[HSE06] Ni2Pd2Cu [Cmcm] (remark: doubtful: the cell isn't fully relaxed): electronic density of states near the Fermi level (within about 0.4 eV) = 0.285 states/eV per atom, spin polarization P close to the Fermi level = -26.30 %, maximum spin magnetic moment on a single atom = 0.996 μ_B
[PBEsol] N-phase sodium metaniobate, substitutional Pb impurity at the Na site, 1 of 8 replaced: a = 5.537 angstrom, c = 13.64 angstrom, mean dopant-site bond length (CN = 6) = 2.641 angstrom, ΔV/V (per-atom volumes) = 1.219 %
[PBEsol] U-Pd-In compound U2Pd2In [#127], (100) facet, slab thickness = 3.7 Å: work function = 3.65 eV
[SCAN+rVV10] In1 Sb1 Te2 [#166], (10-10) facet, slab thickness = 5.1 Å (remark: doubtful: it includes the strain energy of another functional's geometry): surface energy σ = 0.37 J m-2
[vdW-DF2] titanium niobium vanadium oxide Ti2NbVO8 [#71]: maximum spin magnetic moment on a single atom = 1.601 μ_B
[MACE-MPA-0 (machine-learned potential)] HfZrGa2 [I41md]: E_form = -0.59 eV per atom
[r2SCAN] Cr-Fe-Ni compound CrFe5Ni6 [#12], (100) facet, slab thickness = 6.1 Å: magnetic moment = 1.74 μ_B/atom
[HSE06] strontium tin oxide SrSnO2 [#59]: E_form = -2.01 eV per atom